DFT results

DFT-r2SCAN predicts that tetragonal Ta-W-Rh compound Ta₆WRh (I4/mmm, #139) has a real part of the dielectric constant at a wavelength of 633 nm of -4.6 and an imaginary part of the relative permittivity at 633 nm of 26.
DFT-r2SCAN predicts that monoclinic Ce₈C₄O₃ (C2/m, #12) has a saturation magnetic polarisation J_s of 0.30 T and a DOS spin polarization at E_F of 52 %.
r²SCAN+rVV10 predicts that monoclinic IrH₂Br₆ (C2/c, #15) has a ΔE_f of -0.24 eV per atom.
DFT-r2SCAN gives hexagonal Ca-Sn compound CaSn₅ (P6/mmm, #191) a smallest tin–tin separation d_min of 3.03 Å and a shortest Ca–Sn bond length of 3.23 Å.
r²SCAN+U+rVV10 predicts that monoclinic rubidium iron bromide RbFeBr₃ (C2/c, #15) has a hole effective mass m_h* at 12° from the (001) normal of 22 m_e.
DFT-r2SCAN predicts that TbPt2In (P63/mmc) has an abs. cross section per particle volume (small sphere in water, 400–700 nm) of 22 μm²/μm³ and an abs. cross section per particle volume (small sphere in water, 700–1350 nm) of 5.6 μm²/μm³.
r²SCAN+rVV10 gives C13H11CoNO6 (P-1) a 45 component of the elastic stiffness tensor in Voigt notation of 0.7 GPa, a 46 component of the elastic stiffness tensor in Voigt notation of 3.1 GPa and a 56 component of the elastic stiffness tensor in Voigt notation of -6.8 GPa.
r²SCAN+rVV10 predicts that triclinic strontium indium selenide Sr₂InSe₄ (P1̄, #2) has an electron mass parallel to the a-axis of 0.23 m_e, an effective mass m_n* for electrons 20° away from [011̄] of 6.9 m_e and an effective mass m_n* for electrons 5° away from [011] of 9.9 m_e.